DFT results

* ordered Mg₀.₂₅Cd₀.₅Zn₀.₂₅As in P2₁, temperature: 300: derived from AMSET without the carriers' screening of phonons (r²SCAN's bands fitted to HSE06's, with spin-orbit coupling), and from the phonons' Boltzmann equation (r²SCAN) peak n-type ZT at 600 K with the lattice thermal conductivity scaled from 300 K 1.28
* Ge₉Mn₁₁N₂₀ in I4̄: r2SCAN meta-GGA ρ 5.47 g/cm³, energy above the lowest-energy combination of other phases 25 meV atom⁻¹, E_coh per atom 4.56 eV/atom
* MgS₂Sc in Fd3̄m: r²SCAN, from the optical spectrum ħω_p (Drude) 3.51 eV
* AlSnF5 in P2/c: r2SCAN meta-GGA G 17 GPa, tensile modulus 40 GPa
* MgGeSe3 in Pm: r2SCAN meta-GGA G 18 GPa, tensile modulus 43 GPa
* Na₄PdSr in Cmcm: r2SCAN meta-GGA ρ 2.31 g/cm³, energy above the lowest-energy combination of other phases 18 meV atom⁻¹, E_coh per atom 1.88 eV/atom, density of states at the Fermi level 0.42 per eV per atom
* Cs₂CuTe₄TlV in C2: HSE06 hybrid DFT calculated energy gap 0.00 eV
* ordered Ge₀.₅Si₀.₅S₂ in I4̄: DD-r²SCANH with spin-orbit coupling calculated energy gap 4.11 eV